DFT results

NiAl2Se4 (C2/m) by r²SCAN (remark: not the ground state; doubtful) → mean distance from the Al site to its 7 nearest neighbours 2.634 Å